Simulation summary

Ba2CaBi2 (Ibam) by r2SCAN+rVV10 => incompressibility 27 GPa